Crystal, System, Theory, Remark, Result
Al2O3 in the amorphous state, "one Ar atom, at one cell's bottleneck, in a ring of 6 Al and 6 O atoms, centred 1.42 Å from the nearest atom of the undisturbed glass, closest contact Ar to Al 2.45 Å", transition-state theory on r2SCAN+rVV10, not checked against measurements; a learned potential made the glass; bonds of the glass change; uncertain by an order of magnitude or more; a real film may be far more permeable, "log10 of the permeability in mol/(m s Pa) (that cell's, dilute gas, 25 °C) -91.0; log10 of the permeability in mol/(m s Pa) (that cell's, dilute gas, 200 °C) -62.5; log10 of the permeability in mol/(m s Pa) (that cell's, dilute gas, 400 °C) -48.1"
low-density non-crystalline SiO2, "one HF molecule, at one cell's bottleneck, in a ring of 11 Si and 11 O atoms, centred 2.77 Å from the nearest atom of the undisturbed glass, closest contact H to O 1.93 Å", transition-state theory on r2SCAN+rVV10, "not checked against measurements; the glass is a bond-switching model; may hold only below about 10^4 Pa; one of the path's saddles is unconfirmed, so the barrier may be too low; a lower path may be missing; uncertain by an order of magnitude or more; a real film may be far more permeable", "log10 of the permeability in mol/(m s Pa) (that cell's, dilute gas, 25 °C) -11.0"
"SiN:H (amorphous, H content 20 at.%, model Si44N62H26)", one NH3 molecule, transition-state theory on PBE0-D3(BJ) on r2SCAN+rVV10 geometries, "not checked against measurements; the glass is a bond-switching model; may hold only below about 10^0 Pa; for the intact gas, which may also react with the glass; uncertain by an order of magnitude or more; a real film may be far more permeable; in some cells a lower path may be missing", "log10 of the permeability in mol/(m s Pa) (dilute gas, 25 °C, median over 5 cells) -44.6"
organosilicate glass (SiCOH) with CH3/Si = 1/3 (Si30C10O55H30 model), one NO molecule, transition-state theory on r2SCAN on r2SCAN+rVV10 geometries, "not checked against measurements; the glass is a bond-switching model; the search can miss sites where the gas takes an electron or reacts; uncertain by an order of magnitude or more; a real film may be far more permeable; in some cells the gas only turns or shifts at the saddle, or the top is approximate, as no saddle converged, or the barrier is only a lower bound for its path", "log10 of the permeability in mol/(m s Pa) (dilute gas, 25 °C, median over 5 cells) -23.9; log10 of the permeability in mol/(m s Pa) (dilute gas, 200 °C, median over 5 cells) -20.6; log10 of the permeability in mol/(m s Pa) (dilute gas, 400 °C, median over 5 cells) -18.8"